First-principles data

Calculations on C$_{4}$H$_{12}$Br$_{4}$FeAs (F$\bar{4}$3m, #216) with HSE06+D3 yield a computed energy gap of 3.2 eV.
With DD-r²SCANH, we obtain for KIrSe$_{2}$ (R$\bar{3}$m, #166) (on the lattice of KIrS2) a computed energy gap of 2.0 eV.